{"compound": "MoSi2", "space_group": "I4/mmm", "system": "C11b structure, in compression along [001], other stresses relaxed", "method": "r2SCAN", "remark": "past the first instability in r2SCAN", "deformation energy (18% compressive strain) [meV atom⁻¹]": 1085.7, "deformation energy (20% compressive strain) [meV atom⁻¹]": 1400.2, "deformation energy (22% compressive strain) [meV atom⁻¹]": 1782.6, "deformation energy (24% compressive strain) [meV atom⁻¹]": 2247.7, "deformation energy (26% compressive strain) [meV atom⁻¹]": 2808.3, "deformation energy (28% compressive strain) [meV atom⁻¹]": 3480.9}
{"compound": "fluorosilicate glass (SiOF) with 7% F (modelled as Si36F8O68)", "system": "reaction Si-F + H2 → Si-H + HF of one molecule with one Si-F bond, at one 1.59 Å bond picked as typical, with the attacked Si bonded to 1 F and 3 O, and the leaving F to 1 Si", "method": "rev-vdW-DF2 on r2SCAN+rVV10 geometries", "remark": "not checked against measurements; the glass is a bond-switching model", "ΔE(free molecule + empty glass → pre-reaction complex) [eV]": -0.10}
{"compound": "polar o-phase (Pca21) Hf₀.₅Zr₀.₅O₂ (110) film with 5 layers of metal ions and vacuum on both sides", "system": "c-axis polarization, alternating hafnium and zirconium planes, uncovered surfaces", "method": "PBEsol on r2SCAN+rVV10 geometries", "remark": "not checked against measurements", "γ_surf (mean of both faces) [J/m^2]": 1.72, "excess energy over the monoclinic bulk crystal (space group P21/c) [meV per cation]": 843.8, "parent-crystal ΔE vs. bulk monoclinic (P21/c) [meV per cation]": 55.8, "magnitude of the vacuum potential step across the slab [eV]": 0.26}
{"compound": "molybdenum (Mo)", "space_group": "Im3̄m, cubic", "system": "step edge parallel to [010] between (100) terraces, unreconstructed, monatomic step, from vicinal (901), terrace width 14.1 Å", "method": "PBEsol", "remark": "rough, as it depends on the slab's thickness; such dipoles came out smaller than the few measured ones", "step-induced dipole moment μ per edge repeat (μ > 0 lowers the work function) [D]": 0.021}